Y₂Hf₂O₅S₂ [I4/mmm, #139] | r2SCAN | bulk elastic modulus 142 GPa
C₇H₆ClNO₄S [P1̄, #2] | r2SCAN+rVV10 | bulk elastic modulus 17 GPa
CrCo₅As [P4/mmm, #123] | r2SCAN | bulk elastic modulus 157 GPa
C₂H₈Ag₂ClN₅O₃S₂ [P1̄, #2] | r2SCAN+rVV10 | bulk elastic modulus 20 GPa
CaMg3Ni8 [R3m] | r2SCAN | bulk elastic modulus 125 GPa
alpha-Ta5Si3 [I4/mcm] | r2SCAN | bulk elastic modulus 225 GPa
Pd₂Pt₈Zn [C2/m, #12] | r2SCAN | bulk elastic modulus 242 GPa
ScMg₃Au₂ [Pmc2₁, #26] | r2SCAN | bulk elastic modulus 72 GPa
BiCuOTe (bismuth copper oxytelluride) [P4/nmm, #129] | r2SCAN | bulk elastic modulus 75 GPa
CaPd₅Sn [P4/mmm, #123] | r2SCAN | bulk elastic modulus 117 GPa
YScZr₂ [Amm2, #38] | r2SCAN | bulk elastic modulus 64 GPa
Ba2ScTeO6 [Fm-3m] | r2SCAN | bulk elastic modulus 143 GPa